Computed values

SeO2 (space group P212121), substitutional chlorine impurity at the oxygen site (ClO) (1-fold site), substitution level 1/16 by r²SCAN+rVV10 -> net spin magnetic moment per cell 1 Bohr magnetons, largest local spin magnetic moment μ_spin 0.223 Bohr magnetons
KReF6 (space group R-3m) by DFT-r2SCAN -> density of states N(E) averaged over approximately E_F ± 0.4 eV 0.469 states/eV per atom, degree of spin polarisation around E_F 100 %, largest local spin magnetic moment μ_spin 1.689 Bohr magnetons
Li2ZnGeO4(010) surface (space group Pmn21), 11.0 Å thick by r²SCAN+rVV10 -> calculated energy gap 3.9 eV
Sc6Rh5Ge (space group Immm) by PET-MAD-S 1.6 (machine-learned potential) -> lowest q = 0 optical phonon frequency ν_opt (minus sign if imaginary) 86.47 cm^-1
CaGa2Sn (space group Pnma) by HISS -> calculated energy gap 0.0 eV
Co12Ni3Pd (space group P-6m2) by EAM (force field) -> Hill-averaged shear modulus G_H 64.24 GPa, Young's modulus (Voigt–Reuss–Hill average) 172.5 GPa, stiffness matrix element C11 266.5 GPa, stiffness matrix element C12 156.0 GPa, stiffness matrix element C13 118.2 GPa, stiffness matrix element C33 326.9 GPa
CaPt3P (space group Pm), neutral phosphorus monovacancy (VP), 30-atom cell, chemical potentials of the pure elements by r²SCAN+SOC (remark: doubtful: it includes the strain energy of another functional's geometry) -> energy of formation 2.4 eV
Ruddlesden–Popper Sr3Ti2O7, substitutional zirconium impurity at the titanium site (ZrTi), substitution level 1/8 by DFT-r2SCAN -> energy of substitution -0.1 eV
CoCu2Al4 (space group R-3m), (11-20) surface, 6.9 Å film by r²SCAN+rVV10 -> work function 4.4 eV
NbPdGa(110) surface (space group I4mm), 10.2 Å thick by DFT-r2SCAN -> surface energy 1.8 J m-2
Hf2Pd2Cu2InGa (space group P-4m2), neutral Hf vacancy (14-fold site), 32-atom cell by r²SCAN+SOC -> density of states N(E) averaged over approximately E_F ± 0.4 eV 0.406 states/eV per atom
SrCaAu2Ga2 (space group P-3m1), (11-20) surface, 9.1 Å film by DFT-HSE06 -> density of states N(E) averaged over approximately E_F ± 0.2 eV 0.470 states/eV per atom
Ba2CuO3 (space group Immm), Se substituting for O (next to 1 Cu), 1 in 15 by DFT-HSE06 -> density of states N(E) averaged over approximately E_F ± 0.4 eV 0.094 states/eV per atom
L12 CrPd3, neutral oxygen interstitial (O_i), 32 atoms/cell by PBEsol+DMFT -> largest lasting magnetic moment of any d shell in the paramagnetic regime 4.386 Bohr magnetons, maximum equal-time d-shell moment 4.468 Bohr magnetons
In2Ga6As6BiP (space group Pm) by DFT-r2SCAN -> cell volume per atom 25 A^3/atom
LiVTiSe4(010) surface (space group Cm), 5.2 Å thick by DFT-r2SCAN -> net spin moment 0.1 μ_B/atom
CaRhBi(010) surface (space group Pnma), 4.7 Å thick by r²SCAN+SOC (remark: doubtful: it includes the strain energy of another functional's geometry) -> surface energy 0.6 J m-2
Ti4RuIr7Al4 (space group I41/amd), well-separated dopants by SOGGA (remark: doubtful: it includes the strain energy of another functional's geometry) -> binding energy E_b of the defect pair (negative for attraction) -0.002 eV
CaCr2HfO6 (space group R3), substitutional nickel impurity at the chromium site (NiCr) (site 1 of 2), substitution level 1/8 by DFT-PBEsol -> calculated largest eigenvalue gap in the neighborhood of the Fermi level 1.003 eV, calculated HOMO-LUMO gap 0.000 eV
CsHgBrICl (space group P21/m) by DFT-PBEsol -> bulk modulus B_0 6 GPa
MnPd2O6 (space group P-31m) by OFR2 -> CBM effective mass 0.75 m₀
Sc2CrH6 (space group Fm-3m), substitutional manganese impurity at the chromium site (MnCr), substitution level 1/4 by MS0 -> energy of substitution -0.6 eV
CsRbMgMnF6 (space group Pmmm) by DFT-r2SCAN -> net spin moment 0.5 μ_B/atom
ScZr2Zn3 (space group P4/mmm), neutral zirconium monovacancy (VZr), 24-atom cell, chemical potentials of the pure elements by PET-OMat-S (machine-learned potential) -> energy of formation 1.8 eV
CoNi4Cu (space group P4/mmm) by SevenNet-l3i5 (machine-learned potential) -> bulk modulus B_0 205 GPa
A15 V3Co, substitutional arsenic impurity at the vanadium site (As_V), substitution level 1/24 by DFT-PBEsol -> density of states N(E) averaged over approximately E_F ± 0.4 eV 1.018 states/eV per atom
NaCaVO4 (space group Cmcm), substitutional zirconium impurity at the vanadium site (Zr_V), substitution level 1/4 by DFT-PBEsol -> net spin magnetic moment per cell 1 Bohr magnetons, largest local spin magnetic moment μ_spin 0.275 Bohr magnetons
Be2HgZnS4(010) surface (space group Cm), 3.7 Å thick by HSEsol -> ionization energy 7.2 eV
NiAg2Al4 (space group I4mm), (100) surface, 7.1 Å film by DFT-PBEsol (remark: doubtful: the cells may differ in a second way, such as a distortion that only some of them made, so their differences needn't come from the stated change) -> density of states N(E) averaged over approximately E_F ± 0.2 eV 0.373 states/eV per atom
Hf3Zr3B3N2 (space group Cm) by DFT-r2SCAN -> density of states N(E) averaged over approximately E_F ± 0.4 eV 0.350 states/eV per atom, ΔH_mix relative to Zr6B3N2 (C2/m) and Hf6B3N2 (C2/m) 3.355 meV atom⁻¹
Co4Pt5Cu (space group P4/mmm), (110) surface, 7.6 Å film by r²SCAN+rVV10 -> density of states N(E) averaged over approximately E_F ± 0.2 eV 0.835 states/eV per atom, degree of spin polarisation around E_F -50.16 %, largest local spin magnetic moment μ_spin 2.275 Bohr magnetons
Fe3Ni4Ga(100) surface (space group I4/mmm), 5.3 Å thick by DFT-PBEsol -> density of states N(E) averaged over approximately E_F ± 0.2 eV 0.902 states/eV per atom, degree of spin polarisation around E_F -60.58 %, largest local spin magnetic moment μ_spin 2.988 Bohr magnetons